Formula, Case, Theory, Remark, "Infrared intensity (per cell, field normal to the surface) [km/mol]"
hydroxylated (101) face of α-cristobalite SiO₂ with 4.9 OH nm⁻² present as single silanols, "band of the antisymmetric deformation of CH3 bonded to C (2 modes per cell) at the reacting site after the step Hf-O-H* + ZnEt2 → Hf-O-ZnEt* + C2H6 (earlier: HfCl4 binds at O-H and loses Cl as HCl, then H2O replaces the grafted group's Cl with OH, releasing HCl (three times)), 1.6 nm² cell", DFT-PBEsol, not checked against measurements; another conformer than in r2SCAN+rVV10; the product may have lower forms, 1.8